Within GGA-PBEsol, the neutral point defect Co(Mn) in hexagonal Mn-Co compound MnCo3 [P-6m2, hexagonal] (36-atom host supercell) (remark: doubtful) is found to have a density of states within about 0.4 eV of the Fermi level of 1.296 states/eV per atom, a spin polarisation near the Fermi level of -1.76 %, a net spin moment of the cell of 27.15 μB and a largest spin moment on one atom of 1.516 μB. Within AM05, the neutral point defect Hf(Sc) in hexagonal Sc-Hf-Zn compound Sc2HfZn6 [P6/mmm, hexagonal] (27-atom host supercell) is found to have a density of states within about 0.4 eV of the Fermi level of 0.677 states/eV per atom. The neutral point defect V(Pd) in tetragonal W-Pd compound WPd2 [I4/mmm, tetragonal] (27-atom host supercell) was studied in r²SCAN, where its density of states within about 0.4 eV of the Fermi level equals 0.672 states/eV per atom. Within GGA-PBEsol, V substituting for Mo in MoCo2Ni [I-4m2] (1 in 9) is found to have a density of states within about 0.4 eV of the Fermi level of 1.102 states/eV per atom, a spin polarisation near the Fermi level of -28.41 %, a net spin moment of the cell of 11.96 μB and a largest spin moment on one atom of 0.852 μB. The neutral point defect Ta(Sc) in cubic Sc-Ta-Fe compound ScTaFe4 [F-43m, cubic] (24-atom host supercell) was studied in HSE, where its density of states within about 0.4 eV of the Fermi level equals 0.344 states/eV per atom, its spin polarisation near the Fermi level equals 43.47 %, its net spin moment of the cell equals 34.13 μB and its largest spin moment on one atom equals 2.919 μB. Within r²SCAN, monoclinic Ta-Fe-Ni-Rh compound Ta2Fe7NiRh2 [P2_1, monoclinic] (middle dopant pair) is found to have a density of states within about 0.4 eV of the Fermi level of 0.792 states/eV per atom, a spin polarisation near the Fermi level of -43.93 %, a net spin moment of the cell of 35.54 μB and a largest spin moment on one atom of 2.690 μB. Sn substituting for Ga (14-fold site) in YRh4CuGa2 [P4/mmm] (1 in 8) was studied in HISS, where its density of states within about 0.4 eV of the Fermi level equals 0.259 states/eV per atom. The point defect Se(S) (site 2 of 3) in monoclinic Ta2PdS6 (tantalum palladium sulfide) [C2/m, monoclinic] (1 of 18 replaced) was studied in r2SCAN+D3(BJ)-ATM, where its density of states within about 0.4 eV of the Fermi level equals 0.096 states/eV per atom. Within rMS-RPBEl, the point defect In(Al) in rhombohedral VMoMnFeAl [R3m, rhombohedral] (1 of 7 replaced) is found to have a density of states within about 0.4 eV of the Fermi level of 0.593 states/eV per atom. Within HSE, Pb substituting for Sn in Cu2SnTe3 [Cm] (1 in 5) (remark: doubtful: the average over energy may be far from the value at the Fermi level itself, and can even change the other way) is found to have a density of states within about 0.4 eV of the Fermi level of 0.092 states/eV per atom. Within LDA, orthorhombic HfZr5N3 (hafnium zirconium nitride) [Cmmm, orthorhombic] is found to have a density of states within about 0.4 eV of the Fermi level of 0.522 states/eV per atom. A neutral Hf-on-Cr antisite in HfTiCr4 [F-43m] (24-atom cell) was studied in r²SCAN, where its density of states within about 0.4 eV of the Fermi level equals 0.728 states/eV per atom. Within HSE, a neutral C interstitial in Sc5CSe4 [I4/m] (30-atom cell) is found to have a density of states within about 0.4 eV of the Fermi level of 0.329 states/eV per atom. cubic Sr2TiOsO6 (strontium titanium osmium oxide) [Fm-3m, cubic] was studied in HISS (remark: doubtful: the cells may be in different spin or electronic states, so their differences needn't come from the stated change), where its density of states within about 0.4 eV of the Fermi level equals 0.228 states/eV per atom. monoclinic Zr-Cu-Ga compound Zr2Cu2Ga3 [P2_1/m, monoclinic] was studied in GGA-PBEsol, where its density of states within about 0.4 eV of the Fermi level equals 0.372 states/eV per atom. The neutral point defect V(Ag) in L12 AgCu3 [Pm-3m, cubic] (32-atom host supercell) was studied in WC, where its density of states within about 0.4 eV of the Fermi level equals 0.306 states/eV per atom. TaNbRu5Co [P4/mmm] was studied in HSE, where its density of states within about 0.4 eV of the Fermi level equals 0.821 states/eV per atom. Within BLYP, trigonal Co-Ni-Cu-Al compound CoNiCuAl2 [P3m1, trigonal] is found to have a density of states within about 0.4 eV of the Fermi level of 0.577 states/eV per atom. Within r²SCAN, hexagonal Hf4AlC2Se [P-6m2, hexagonal] is found to have a density of states within about 0.4 eV of the Fermi level of 0.227 states/eV per atom. Within GGA-PBEsol, the neutral point defect Ni(Co) in orthorhombic Fe-Co-Pt-Ni compound FeCo2PtNi4 [Pmmm, orthorhombic] (32-atom host supercell) is found to have a density of states within about 0.4 eV of the Fermi level of 1.124 states/eV per atom, a spin polarisation near the Fermi level of -53.18 %, a net spin moment of the cell of 35.49 μB and a largest spin moment on one atom of 2.744 μB. Within r2SCAN+rVV10, the point defect Zn(Co) in tetragonal Fe-Co-Pd compound Fe2CoPd9 [P4/mmm, tetragonal] (1 of 4 replaced) (remark: doubtful: the run may have ended in a false, metastable or unconverged electronic or spin state) is found to have a density of states within about 0.4 eV of the Fermi level of 0.750 states/eV per atom and a spin polarisation near the Fermi level of -40.80 %. The point defect Be(Cr) (12-fold site) in cubic Cr23C6 (chromium carbide) [Fm-3m, cubic] (1 of 23 replaced) was studied in v2-sregTM, where its density of states within about 0.4 eV of the Fermi level equals 0.811 states/eV per atom. Within rVV10, V substituting for Ta (4-fold site) in Ta2W2S7Te [P1] (1 in 4) (remark: doubtful: it relaxed to a cell whose proportions differ from the given one's by over 8%) is found to have a density of states within about 0.4 eV of the Fermi level of 0.500 states/eV per atom, a net spin moment of the cell of 0.000 μB and a largest spin moment on one atom of 0.000 μB. cubic InNiSb (indium nickel antimonide) [F-43m, cubic] was studied in SG4 (remark: doubtful), where its density of states within about 0.4 eV of the Fermi level equals 0.345 states/eV per atom.